Computed values

[r²SCAN] ScHf2Zn2 (Cmcm): unscreened free-electron (Drude) plasma energy = 2.46 eV, minimum principal-axis bare plasma energy ħω_p,min = 1.44 eV, lowest bulk plasmon energy = 15.30 eV, solar absorptance αs (opaque) = 44 %, visible light transmittance of a 10 nm film = 21 %, hyperbolic bandwidth = 0.00 eV
[r²SCAN] In7Bi (Fm-3m): unscreened free-electron (Drude) plasma energy = 6.94 eV, lowest bulk plasmon energy = 11.25 eV, localised surface plasmon Q factor (−ε1/ε2) for 633 nm light = 1.6, solar absorptance αs (opaque) = 14 %, visible light transmittance of a 10 nm film = 13 %, ⟨ε2^inter⟩ (800–2500 nm) = 88
[r²SCAN] Hf2Ga3 (Fdd2): unscreened free-electron (Drude) plasma energy = 3.53 eV, minimum principal-axis bare plasma energy ħω_p,min = 2.90 eV, lowest bulk plasmon energy = 16.25 eV, solar absorptance αs (opaque) = 46 %, visible light transmittance of a 10 nm film = 21 %, hyperbolic bandwidth = 0.00 eV
[r²SCAN] Sr2CuAl (Amm2): unscreened free-electron (Drude) plasma energy = 3.59 eV, minimum principal-axis bare plasma energy ħω_p,min = 1.88 eV, lowest bulk plasmon energy = 9.81 eV, localised surface plasmon Q factor (−ε1/ε2) for 633 nm light = 0.88, solar absorptance αs (opaque) = 39 %, visible light transmittance of a 10 nm film = 47 %
[r²SCAN] LaPd5As2 (Immm): unscreened free-electron (Drude) plasma energy = 3.02 eV, minimum principal-axis bare plasma energy ħω_p,min = 2.86 eV, lowest bulk plasmon energy = 13.90 eV, localised surface plasmon Q factor (−ε1/ε2) for 633 nm light = 0.02, solar absorptance αs (opaque) = 46 %, visible light transmittance of a 10 nm film = 32 %
[r²SCAN] Hf2CuBi (P21/m): unscreened free-electron (Drude) plasma energy = 3.34 eV, minimum principal-axis bare plasma energy ħω_p,min = 1.88 eV, lowest bulk plasmon energy = 15.93 eV, solar absorptance αs (opaque) = 51 %, visible light transmittance of a 10 nm film = 28 %, hyperbolic bandwidth = 0.00 eV
[r²SCAN] Y2ScZn6 (P6/mmm): unscreened free-electron (Drude) plasma energy = 5.16 eV, minimum principal-axis bare plasma energy ħω_p,min = 4.41 eV, lowest bulk plasmon energy = 13.58 eV, localised surface plasmon Q factor (−ε1/ε2) for 633 nm light = 0.57, solar absorptance αs (opaque) = 39 %, visible light transmittance of a 10 nm film = 43 %
[r²SCAN] Nb4As3 (Cmcm): unscreened free-electron (Drude) plasma energy = 2.44 eV, minimum principal-axis bare plasma energy ħω_p,min = 2.33 eV, lowest bulk plasmon energy = 21.35 eV, solar absorptance αs (opaque) = 43 %, visible light transmittance of a 10 nm film = 23 %, hyperbolic bandwidth = 0.00 eV
[r2SCAN+rVV10] Ta2CTe2 (R-3m): unscreened free-electron (Drude) plasma energy = 2.56 eV, minimum principal-axis bare plasma energy ħω_p,min = 0.76 eV, lowest bulk plasmon energy = 20.07 eV, solar absorptance αs (opaque) = 52 %, visible light transmittance of a 10 nm film = 42 %, hyperbolic bandwidth = 0.00 eV
[r²SCAN] Ca2Ir4AlSi3 (P-4m2): unscreened free-electron (Drude) plasma energy = 4.08 eV, minimum principal-axis bare plasma energy ħω_p,min = 3.24 eV, lowest bulk plasmon energy = 18.91 eV, localised surface plasmon Q factor (−ε1/ε2) for 633 nm light = 0.17, solar absorptance αs (opaque) = 42 %, visible light transmittance of a 10 nm film = 30 %
[r²SCAN] Mg2Pd5Zn5 (C2/m): unscreened free-electron (Drude) plasma energy = 5.98 eV, minimum principal-axis bare plasma energy ħω_p,min = 5.10 eV, localised surface plasmon Q factor (−ε1/ε2) for 633 nm light = 1.3, solar absorptance αs (opaque) = 28 %, visible light transmittance of a 10 nm film = 41 %, hyperbolic bandwidth = 0.00 eV
[r2SCAN+rVV10] TaNi2Sb2 (Pnma): unscreened free-electron (Drude) plasma energy = 4.00 eV, minimum principal-axis bare plasma energy ħω_p,min = 1.04 eV, lowest bulk plasmon energy = 17.13 eV, solar absorptance αs (opaque) = 48 %, visible light transmittance of a 10 nm film = 21 %, hyperbolic bandwidth = 0.14 eV